| crystal | space group | case | theory | remark | magnetic moment [μB per atom] | measured |
|---|---|---|---|---|---|---|
| SrIr₂O₆ | P3̄1m | strained +5.4% in shear between [112̄0] and [11̄00] | r²SCAN | - | 0.23 | - |
| MnGaGe | Fmmm | - | HSE12s | - | 1.40 | MnGaGe (Cu2Sb type, P4/nmm): saturation moment per atom 0.553 μB |
| CrRu2In | R-3m | - | optB86b-vdW | not the ground state | 0.00 | - |
| VRuO4 | Cmmm | on the lattice of TaRuO4 | AM05 | doubtful: the cell isn't fully relaxed | 0.07 | - |
| Ni3Sn-type Ni₃In | - | -2.4% uniaxial deformation along [11̄00] | AM05+SOC | - | 0.13 | - |
| MnAl | Pm3̄m | - | v2-sregTM | - | 1.36 | - |
| NiCu | Amm2 | with the lattice vectors of RhCu | r²SCAN | - | 0.25 | - |
| AgCuFe₂O₄ | P6̄m2 | - | optB88-vdW | - | 0.25 | - |
| Ru₃Al | Fm3̄m | - | r²SCAN | - | 0.64 | - |
| MoTlOCl₄ | C2 | biaxially strained by -0.75% in the (100) plane | vdW-DF-C09 | - | 0.14 | - |
| PrAuSi | P6₃mc | - | HSE | - | 0.68 | - |
| CrPd₂Ni₃P₃ | Amm2 | - | r²SCAN | - | 0.22 | - |
| Cu₂CrGaO₄ | C2/m | - | HSEsol | - | 0.00 | - |
| Co₄In₃Ge | Pmmm | - | rVV10 | - | 0.25 | - |
| CaCrMnP2 | I-4m2 | +1.5% biaxial strain in the (100) plane | HSE | - | 1.26 | - |
| Cs₂KMoBr₄F₂ | I4/mmm | - | r²SCAN | - | 0.30 | - |
| K₂MnCl₄Br₂ | I4/mmm | - | MN15-L | - | 0.33 | - |
| TiCu₃In₂ | P4/mmm | - | GGA-PBEsol | - | 0.11 | - |
| NaLi₂MoF₆ | R3̄ | -1.5% uniaxial deformation along [0001] | DFT-LDA | - | 0.30 | - |
| Sr6AlFeO2 | Fm-3m | - | GGA-PBEsol | doubtful | 0.19 | - |
| Fe₂InB₂ | Cmmm | - | r²SCAN | - | 0.00 | - |
| ScFeCo₂C | P4/mmm | - | SOGGA | - | 0.20 | - |
| NbRuMo₄ | Cmm2 | - | optB88-vdW | - | 0.07 | - |
| half-Heusler VNiSb | - | 2.5 GPa | HSE | - | 0.69 | - |